DFT results

Formula & Symmetry & Case & Method & Remark & Substitution energy [eV] \\
\hline
trigonal V4Au2CN & P-3m1 & C-site Si (Si_C), 1 in 4 & r2SCAN-L & doubtful: it includes the strain energy of another functional's geometry & 3.86 \\
TaWGe & P31m & Zr substituting for Ta, 1 in 9 & r2SCAN & - & -0.74 \\
monoclinic sulfur trioxide & P21/c & O-site Se (Se_O) (site 2 of 3), 1 in 24 & r2SCAN+D3(BJ) & - & 3.20 \\
orthorhombic ordered Hf0.25Zr0.5Ti0.25Si2 & Amm2 & Zr-site Ta (Ta_Zr), 1 in 8 & PET-OMat-S (machine-learned potential) & - & 1.03 \\
stannite copper zinc germanium sulfide & - & Ge-site Fe (Fe_Ge), 1 in 4 & r2SCAN+rVV10 & doubtful: it includes the strain energy of another functional's geometry & 0.09 \\
orthorhombic Ti5Ge2Bi & Fmmm & Ge-site As (As_Ge), 1 in 8 & PBEsol & - & -0.71 \\
hexagonal MgCu2 & P63/mmc & Mg-site Ag (Ag_Mg), 1 in 12 & SevenNet-l3i5 (machine-learned potential) & - & 0.37 \\
orthorhombic ordered Sn0.375Ge0.375Si0.25 & Pmm2 & Sn-site Tl (Tl_Sn) (next to 4 Si), 1 in 12 & PET-OMat-S (machine-learned potential) & - & 0.87 \\
Ruddlesden-Popper Ba2SnO4 & I4/mmm & Sr substituting for Ba, 1 in 10 & r2SCAN+SOC & doubtful: it includes the strain energy of another functional's geometry & 0.03 \\
tetragonal CrPt6Ga & P4/mmm & Ga-site Sn (Sn_Ga), 1 in 4 & r2SCAN & - & 0.43 \\
Ti4Co7Ge6 & Im-3m & Ga substituting for Co (6-fold site), 1 in 14 & r2SCAN & - & 3.18 \\
Zn3SSeTe & Pm & Bi substituting for Te (site 1 of 2), 1 in 4 & r2SCAN+D3(BJ) & doubtful & 2.11 \\
AgPS & Pnma & Bi substituting for S, 1 in 8 & HSE06 & - & 1.78 \\
monoclinic silica & C2/m & O-site Ge (Ge_O) (site 8 of 8), 1 in 24 & MACE-MPA-0 (machine-learned potential) & - & 7.19 \\
Sr4N2HBr & R-3m & C substituting for N, 1 in 8 & SevenNet-0 (machine-learned potential) & - & 3.12 \\
cubic Ni3AuO & Pm-3m & O-site Cl (Cl_O), 1 in 7 & r2SCAN & doubtful & 2.88 \\